Computed values

Compound & Space group & Case & Method & Remark & Energy of formation [eV/atom] & experimental value \\
\hline
Ag3Cu3Al2 & R-3m & - & MACE-MPA-0 (machine-learned potential) & - & -0.05 & - \\
Zr$_{2}$VSe$_{3}$Te$_{3}$ & P3m1, trigonal & - & PBE+D3(BJ) & - & -0.88 & - \\
Ir$_{2}$ZnSi$_{2}$ & P-3m1, trigonal & - & PET-MAD-S 1.6 (machine-learned potential) & - & -0.53 & - \\
AuNi$_{2}$Sn & P-6m2, hexagonal & - & PBE & doubtful: it includes the strain energy of another functional's geometry & 0.01 & - \\
Ni$_{4}$GeSi$_{3}$ & R3, rhombohedral & - & PET-OMat-S (machine-learned potential) & - & -0.32 & - \\
Ga2TeSe & Cm & - & LDA & doubtful: it includes the strain energy of another functional's geometry & -0.41 & - \\
LiScVO4 & Imma & - & PBE+U & - & -3.00 & - \\
AgAu$_{2}$Sn & F-43m, cubic & - & PET-OMAD-S (machine-learned potential) & - & -0.03 & - \\
Zn$_{3}$InAlO$_{6}$ & R3m, rhombohedral & - & PBE & doubtful: it includes the strain energy of another functional's geometry & -1.79 & - \\
ZnGeSi₂P₄ & I4̄, tetragonal & - & AM05 & doubtful: it includes the strain energy of another functional's geometry & -0.06 & - \\
Fe$_{9}$CoPd$_{2}$ & P4/mmm, tetragonal & - & AM05 & doubtful: it includes the strain energy of another functional's geometry & 0.06 & - \\
GeTaCSn & Pmm2, orthorhombic & - & MACE-MPA-0 (machine-learned potential) & doubtful: it relaxed to a cell whose proportions differ from the given one's by over 8% & 0.44 & - \\
Sr2HfZrO6 & P4/mmm & - & PBEsol & doubtful: it includes the strain energy of another functional's geometry & -3.41 & - \\
RuNi & Cmmm, orthorhombic & - & PBE & - & 0.35 & - \\
TiAlNb5Ru7 & Amm2 & - & LDA & doubtful: it includes the strain energy of another functional's geometry & -0.34 & - \\
WSe$_{2}$ & - & two-dimensional (2D) nanosheet & SevenNet-0 (machine-learned potential) & - & -0.64 & - \\
ScNb2VB4 & P1 & P1 order with 50% unlike pairs & revPBE & doubtful: it includes the strain energy of another functional's geometry & -0.70 & - \\
MgCu2Se2 & P-4m2 & - & rSCAN & - & -0.58 & - \\
AgGaOS & R3m, rhombohedral & - & LDA & - & -0.74 & - \\
cubic VN & - & - & LDA & - & -1.48 & formation enthalpy = -217.1 kJ/mol (cubic, 298 K) \\
GeBi2Te4 & - & sheet & PBEsol & - & -0.16 & - \\
ScBAlN$_{3}$ & P3m1, trigonal & - & r²SCAN & - & -1.08 & - \\
W4Ag3 & Fmm2 & - & r²SCAN+rVV10 & doubtful: it includes the strain energy of another functional's geometry & 0.45 & - \\
Zr$_{2}$Si$_{3}$C$_{3}$Sn$_{2}$ & R3m, rhombohedral & - & MACE-MPA-0 (machine-learned potential) & - & 0.39 & - \\